Simulation summary

When Rb5Sb2As2 (space group C2/m) is calculated with r2SCAN, the total magnetic moment per atom is 0.00 μB per atom. When Y8C3N (space group R-3m) is calculated with PBEsol (remark: the magnetic order is undecided), the total magnetic moment per atom is 0.12 μB per atom.